Simulation summary

We ran LAK on r²SCAN geometries on an O atom (bonded to 2 In and 1 Ga; 2.87 Å from the defect) at an O vacancy holding one H (charge -1; as H on metal; the missing O was bonded to 1 In and 3 Ga; nearest metals Ga at 2.0 Å, Ga at 2.2 Å, Ga at 2.5 Å, In at 2.5 Å and In at 2.9 Å) in amorphous InGaZnO₄ (remark: such values missed their lab check; a learned potential made the glass; metals trap two of the electrons, and in HSE06 such forms are almost never as stable as charge +1) and found that its ¹⁷O quadrupole coupling constant (C_Q) is 5.17 MHz.
We ran HSE06 on a vacancy of Zn next to interstitial H in wurtzite ZnO [P63mc] (in its lowest form at each charge) (remark: not checked against measurements) and found that its (+/0) charge transition level above the VBM is 0.27 eV, its pressure derivative of the (+1/0) level position above the valence-band maximum is -24 meV/GPa and its d[EC − ε(+1/0)]/dP is 40 meV/GPa.
We ran r²SCAN-D4/SMD//B3LYP-D4 on H₃PO₄-promoted Si–N bond cleavage by H2O in aqueous solution at a SiF-NH corner of the silicon nitride model cage Si₄(NH)₆ (H on the other corners) (1 M etchant, 3 more waters treated explicitly, associative channel) (remark: this method missed its lab check; the change with temperature is unreliable; ωB97M-V's Si-N barriers are far below those from measured etch rates) and found that its per-bond log10 TST rate (rate in s⁻¹) for 1 M etchant at T = 80 °C is 8.2 and its per-bond log10 TST rate (rate in s⁻¹) for 1 M etchant at T = 160 °C is 7.4.
When the reaction cyclo[C(CH2CH2)CH(O)CHCHCHCH]* + O* → cyclo[C(CHCH2)CH(O)CHCHCHCH]* + OH* on Ru(10-15) is calculated with r²SCAN+rVV10//rev-vdW-DF2 (remark: not checked against measurements), the ΔEr (each adsorbed species calculated separately) is -0.22 eV.